Computed values

alpha-quartz SiO₂, iridium in an interstitial position (Irᵢ), μ_tot(q = +2) = 1 μB, μ_tot(q = +1) = 2 μB, q = +1 in a metastable atomic configuration by HISS (remark: this method missed its lab check) => transition level above valence band (+2/+1) 3.34 eV, transition level below conduction band (+2/+1) 5.63 eV
GaN, rhenium dopant on a gallium site (Re_Ga), total magnetization (μB): 1 for q = +3, 2 for q = +2 by HSE06 hybrid DFT => transition level above valence band (+3/+2) 0.47 eV, transition level below conduction band (+3/+2) 2.74 eV
ordered Sc₀.₁₂₅Al₀.₈₇₅N in Cm, No. 8, carbon dopant on a nitrogen site (C_N), ordered alloy, 4b site with 3 Al and 1 Sc nearest neighbors at an average distance of 1.91 Å by r2SCAN with HSE06 band edges (remark: an unsure finite-size correction; the host's gap may be too narrow; this method missed its lab check) => transition level above valence band (+4/+3) 0.57 eV, transition level below conduction band (+4/+3) 4.78 eV, transition level above valence band (+3/+1) 0.74 eV, transition level below conduction band (+3/+1) 4.60 eV
Si, defect pair of hydrogen in an interstitial position and carbon in an interstitial position (Hᵢ–Cᵢ), charge-state-specific ground-state geometry by DD-r2SCAN => transition level above valence band (0/-1) 1.05 eV, pressure coefficient of the transition level's height above the valence band (0/-1) -20 meV/GPa, pressure coefficient of the transition level's depth below the conduction band (0/-1) 3 meV/GPa
cubic diamond (C), iron in an interstitial position (Feᵢ) by G0W0 from r2SCAN + r2SCAN relaxation energies (remark: a lower state may be missing; less sure for a partly filled d or f shell; a charge may not be stable; an unsure finite-size correction; the host's gap may be too narrow; not converged with the cell's size; not checked against measurements) => transition level above valence band (+2/+1) 0.39 eV
1T-HfS2 in P-3m1, Cl on S's site by r2SCAN+rVV10 with HSE06 band edges + a hydrogenic model with r2SCAN's band mass (remark: this method missed its lab check) => transition level above valence band (+1/0) 1.83 eV, transition level below conduction band (+1/0) 0.02 eV
an extra Cu atom in amorphous SiOCN with 11% H, mean over cells' lowest sites by r2SCAN meta-GGA (remark: not checked against measurements; the glass is a bond-switching model; inside a band) => transition level above valence band (+2/+1) -0.36 eV
an adatom of P on free-standing monolayer h-BN by rev-vdW-DF2 (remark: such values missed their lab check) => transition level above valence band (+1/0) 0.22 eV, transition level relative to the vacuum level (+1/0) -5.75 eV, transition level above valence band (0/-1) 2.98 eV, transition level relative to the vacuum level (0/-1) -2.99 eV
an extra Ru atom in amorphous TiO2, mean over cells' lowest sites by DD-PBE0 on r2SCAN geometries (remark: not checked against measurements; a learned potential made the glass) => transition level above valence band (+4/+3) 2.16 eV, transition level above valence band (+3/+2) 2.68 eV
ordered Hf₀.₅Zr₀.₅O₂ in P2₁, No. 4, fluorine in an interstitial position (Fᵢ), alloy with ordered site occupancies by HSE06 hybrid DFT (remark: a lower state may be missing; the guest may have taken a host atom's site; the host's gap may be too narrow; this method missed its lab check) => transition level above valence band (+1/-1) 1.89 eV, transition level below conduction band (+1/-1) 3.85 eV
beta-Ga2O3 in C2/m, Ge on Ga's site next to interstitial O, in its lowest form at each charge by DD-r2SCAN (remark: its two charges lie on unlike sites or axes; not checked against measurements) => transition level above valence band (+1/-1) 3.36 eV, pressure coefficient of the transition level's height above the valence band (+1/-1) 11 meV/GPa, pressure coefficient of the transition level's depth below the conduction band (+1/-1) 34 meV/GPa
Ge, substitutional platinum (Pt_Ge), total magnetization (μB): 1 for q = -1, 0 for q = -2 by r2SCAN meta-GGA (remark: the spin is unsure; one charge would lose its carrier to a band; this method missed its lab check) => transition level above valence band (-1/-2) 0.57 eV, transition level below conduction band (-1/-2) -0.12 eV; vs experiment: Ge (Fd-3m): defect level above the valence band = 0.5 eV (single crystal, for Pt, acceptor, second level), defect level below the conduction band = 0.2 eV (for Pt, second acceptor level)